Simulation summary

Calculations on gaseous AsCl2(SMe) (name: dichloro(methanethiolato)arsine) with ωB97X-D3(BJ) yield a zero point energy (ZPE) of 1.162 eV, a minimum harmonic frequency ω_min of 71 1/cm and a largest harmonic wavenumber of 3195 1/cm.
With ωB97X-D3(BJ), we obtain for gaseous BMeF⁻ (singlet, anion of: fluoro(methyl)boron) a zero point energy (ZPE) of 1.057 eV, a minimum harmonic frequency ω_min of 81 1/cm and a largest harmonic wavenumber of 3120 1/cm.
Calculations on gaseous VOBr3⁻ (doublet, anion of: tribromooxovanadium) with ωB97X-D3(BJ) yield a zero point energy (ZPE) of 0.159 eV, a minimum harmonic frequency ω_min of 39 1/cm and a largest harmonic wavenumber of 1129 1/cm.
Calculations on gaseous ZrCl3I (name: trichloroiodozirconium) with ωB97X-D3(BJ) yield a zero point energy (ZPE) of 0.124 eV, a minimum harmonic frequency ω_min of 76 1/cm and a largest harmonic wavenumber of 440 1/cm.
Calculations on gaseous ZnH(NiPr2)⁺ (doublet, cation of: (diisopropylamido)hydridozinc) with ωB97X-D3(BJ) yield a zero point energy (ZPE) of 5.479 eV.
Calculations on gaseous MoMe5 (name: pentamethylmolybdenum) with ωB97X-D3(BJ) yield a zero point energy (ZPE) of 4.860 eV.
Calculations on gaseous CaS⁺ (doublet, cation of: calcium monosulfide) with ωB97X-D3(BJ) yield a zero point energy (ZPE) of 0.027 eV and a harmonic vibrational wavenumber of 435 1/cm.
With ωB97X-D3(BJ), we obtain for gaseous Zr(OtBu)3⁻ (singlet, anion of: tris(tert-butoxo)zirconium) a zero point energy (ZPE) of 10.223 eV.
Calculations on gaseous OCH2CF3 (name: 2,2,2-trifluoroethoxyl radical) with ωB97X-D3(BJ) yield a zero point energy (ZPE) of 1.183 eV, a minimum harmonic frequency ω_min of 103 1/cm and a largest harmonic wavenumber of 3038 1/cm.
With ωB97X-D3(BJ), we obtain for gaseous ZrCl3(OAc)⁺ (doublet, cation of: (acetato)trichlorozirconium) a zero point energy (ZPE) of 1.502 eV.
With ωB97X-D3(BJ), we obtain for gaseous Ni(CO)3(PMe3)⁺ (doublet, cation of: tricarbonyl(trimethylphosphine)nickel) a zero point energy (ZPE) of 3.772 eV.
With ωB97X-D3(BJ), we obtain for gaseous GaH(OH)⁻ (singlet, anion of: hydrido(hydroxo)gallium) a zero point energy (ZPE) of 0.464 eV.
With ωB97X-D3(BJ), we obtain for gaseous HfF3(NMe2)⁺ (doublet, cation of: (dimethylamido)trifluorohafnium) (remark: a structure keeps a stray imaginary mode) a zero point energy (ZPE) of 2.341 eV.
Calculations on gaseous CoCl2(NMe3) (name: dichloro(trimethylamine)cobalt) with ωB97X-D3(BJ) yield a zero point energy (ZPE) of 3.441 eV.
Calculations on gaseous AsCl2(NCO)⁻ (doublet, anion of: dichloro(isocyanato)arsine) with ωB97X-D3(BJ) yield a zero point energy (ZPE) of 0.405 eV, a minimum harmonic frequency ω_min of 43 1/cm and a largest harmonic wavenumber of 2315 1/cm.
With ωB97X-D3(BJ), we obtain for gaseous CH2ClBr⁺ (doublet, cation of: bromochloromethane) a zero point energy (ZPE) of 0.789 eV, a minimum harmonic frequency ω_min of 239 1/cm and a largest harmonic wavenumber of 3270 1/cm.